{"formula": "Nb2VC2", "sg": "#15", "xc": "DFT (r2SCAN)", "calculated band gap E_g [eV]": 0.00}
{"formula": "LiNbO3-type ZnSnO3", "sg": "R3c", "xc": "DD-RSH-CAM with spin-orbit coupling", "calculated band gap E_g [eV]": 4.46, "experimental value": "band gap 3.4 eV"}
{"formula": "Zn2WO4(SeO3)", "sg": "#4", "xc": "hybrid DFT (HSE06)", "calculated band gap E_g [eV]": 5.84}
{"formula": "GaSbO4", "sg": "Cmmm", "xc": "r²SCANh", "calculated band gap E_g [eV]": 3.00}